Within rVV10, NbW3Se8 (Pmm2) is found to have a density of states within about 0.4 eV of the Fermi energy of 0.320 states/eV per atom.